First-principles data

With HISS, we obtain for N on O's site in amorphous In-Ga-Zn oxide (In:Ga:Zn = 1:2:1) (at an O site originally bonded to Ga at 1.84 Å, Zn at 1.92 Å, In at 2.10 Å) (remark: a learned potential made the glass; not checked against measurements, and a related check on crystals missed; a single hole may be bound too weakly; one site in one model; includes a lasting rearrangement of the glass) an effective electron correlation energy (U) of 1.36 eV.

With HSE06 hybrid DFT, we obtain for interstitial O2 in an amorphous In–Ga–Zn oxide with atomic ratio In:Ga:Zn = 10:1:1 (at a site beside a void where it rests at charge 0 as a triplet O2 molecule, with O bonded to In at 2.61 Å, and O bonded to Zn at 2.40 Å) (remark: a learned potential made the glass; not checked against measurements, and a related check on crystals missed; one site in one model) an effective electron correlation energy (U) of 0.14 eV.

Calculations on O vacancy near the amorphous SiO2/amorphous InGaZnO4 interface (4.3 Å from interface 2 in a-SiO2, coordinated by 2 Si) with TASK (remark: one site in one model; includes a wider rearrangement of the stack; not converged with the cell's size; the same calculation in HSE06 missed its lab check) yield a defect effective U parameter centered on charge state +1 of -3.78 eV.

Calculations on O vacancy near the amorphous Al2O3/amorphous SiO2 interface (5.9 Å from interface 2 in a-SiO2, coordinated by 2 Si) with HISS (remark: one site in one model; not converged with the cell's size; the same calculation in HSE06 missed its lab check) yield a defect effective U parameter centered on charge state +1 of -2.25 eV.

With DD-PBE0, we obtain for interstitial O2 in an amorphous In–Ga–Zn oxide with atomic ratio In:Ga:Zn = 5:1:6 (average over sites adjacent to voids) (remark: a learned potential made the glass; not checked against measurements, and a related check on crystals missed) an effective electron correlation energy (U) of 0.43 eV.

With HSE06 (relaxed in HSE06), we obtain for the O-site N dopant in amorphous InGaZnO (In/Ga/Zn = 5/1/3) (where the host O had bonds of 1.79 Å to Ga, 1.88 Å to Zn and 2.10 Å to In) (remark: a learned potential made the glass; not checked against measurements, and a related check on crystals missed; one site in one model) an effective electron correlation energy (U) of 0.12 eV.

Calculations on N on O's site in amorphous In-Ga-Zn oxide (In:Ga:Zn = 1:1:4) (at an O site originally bonded to Zn at 1.99 Å, Zn at 2.03 Å, Zn at 2.04 Å, Zn at 2.09 Å) with HSE06 (relaxed in HSE06) (remark: a learned potential made the glass; not checked against measurements, and a related check on crystals missed; one site in one model) yield an effective electron correlation energy (U) of -0.17 eV.

With HSE06 (relaxed in HSE06), we obtain for interstitial O2 in an amorphous In–Ga–Zn oxide with atomic ratio In:Ga:Zn = 3:1:1 (void-adjacent site whose q = 0 configuration is triplet O2 with neither O metal-bound) (remark: a learned potential made the glass; not checked against measurements, and a related check on crystals missed; one site in one model; includes a lasting rearrangement of the glass) an effective electron correlation energy (U) of -0.07 eV.

Calculations on O vacancy near the amorphous Al2O3/amorphous InGaZnO4 interface (distance to interface 2 = 1.6 Å, in a-InGaZnO4, nearest neighbors 2 × In, 2 × Zn) with HISS (remark: one site in one model; includes a wider rearrangement of the stack; not converged with the cell's size; a lower structure may be missing; the same calculation in HSE06 missed its lab check) yield a defect effective U parameter centered on charge state +1 of -1.12 eV.

With HSE06 hybrid DFT, we obtain for interstitial H near the interface of Si0.75Ge0.25 strained to Si(001) (8.3 Å into the Si0.75Ge0.25 from interface 1, 2 Si neighbours at charge +1, 1 Si at charge -1) (remark: one site in one model; this method missed its lab check) a defect effective U parameter centered on charge state 0 of -0.49 eV.

Calculations on the N-for-O substitution in amorphous In-Ga oxide with 2 In to every 1 Ga (on a threefold-coordinated O site with Ga (1.92, 1.94 Å) and In (2.06 Å) neighbors in the pristine host) with r2SCAN meta-GGA (remark: a learned potential made the glass; not checked against measurements, and a related check on crystals missed; a single hole may be bound too weakly; one site in one model; in a larger cell the conduction band may take its electrons) yield an effective electron correlation energy (U) of -0.11 eV.

Calculations on N on O's site in amorphous In-Zn oxide (In:Zn = 1:3) (at an O site originally bonded to Zn at 1.99 Å, Zn at 2.02 Å, In at 2.13 Å, In at 2.30 Å) with HISS (remark: a learned potential made the glass; not checked against measurements, and a related check on crystals missed; a single hole may be bound too weakly; one site in one model) yield an effective electron correlation energy (U) of 0.12 eV.